HSE06-D3(BJ)//r²SCAN+rVV10 predicts that the reaction GeH4(g) → GeH3* + H* (dissociative adsorption) at the two atoms of one dimer (bare Si and bare Si) on clean Si0.75Ge0.25(001)-(2×1) surface of a layer commensurate with the silicon lattice (−1.0% in-plane strain) (surface supercell of 2.36 nm²) (remark: not checked against measurements; one random arrangement of the alloy) has an adsorption energy of the reactant before it reacts (negative values mean binding) of -0.50 eV and a reaction energy from separated reactants to product of -2.40 eV. rev-vdW-DF2 gives BH2F* → BHF* + H* on W(110) a length of the breaking B-H bond in the transition state of 1.58 Å, a magnitude of the TS imaginary frequency with the slab atoms held fixed of 240 1/cm, a net QTAIM charge on the adsorbate in the transition state of -0.81 e and a ΔE_ZPE‡ for the forward reaction of -0.09 eV. r²SCAN+rVV10 predicts that the reaction O-H* + MoOCl4 → O-MoOCl3* + HCl on amorphous Ta2O5 with 4.7 OH per 100 Å² of surface (supercell area of 1.27 nm²) (remark: this method missed its lab check on barriers; a lower path may exist; a proton moves first, over the path's highest saddle; one patch of a glass that a learned potential made; the slab has a lower form) has a transition-state energy of a proton's move on adsorption (relative to the separated reactants) of -1.27 eV. r²SCAN+rVV10//rev-vdW-DF2 predicts that Al(N(CH3)3) adsorbed on Rh(111) precovered with 9.9 AlCl per nm² (A = 1.01 nm²) (remark: the same calculation in rev-vdW-DF2 missed its lab check on clean surfaces; an adsorbed state may be short-lived; the slab's lower magnetic state isn't used) has a formation energy relative to Al(s), CH4(g), NH3(g) and H2(g) of 2.93 eV.